Computed values

r²SCAN predicts that B at a Σ = 7 (321)[-111] symmetric tilt boundary in BCC Mo (ground-state solute position, one solute per 0.93 nm² of boundary) has a shortest B-Mo distance from the solute of 2.15 Å, a Bader charge of the B solute of -1.05 e and a Voronoi volume of the B solute of 11.7 Å³.
r²SCAN gives B at the coincidence interface of Mo(110) with O-terminated α-quartz SiO2(0001) (most stable site, one solute atom per 1.19 nm², matched at 17:6 surface cells, rotated by 4.7°, SiO2 strained by -0.9% and -4.3%) (remark: an idealized interface, with no sites tried inside the SiO2; the partner has distorted) a shortest B-Mo distance from the solute of 2.16 Å, a Bader charge of the B solute of -0.83 e and a Voronoi volume of the B solute of 14.8 Å³.